We ran MACE-MPA-0 (machine-learned potential) on TiWCo5NiAl4 (Pmmm, orthorhombic) and found that its lowest optical phonon at the zone centre (negative if imaginary) is 25.47 cm⁻¹.

When SrCu2O3 (Cmmm) (+3% uniaxial strain along [001], other dimensions held) is calculated with r2SCAN, the theoretical band gap is 0.00 eV.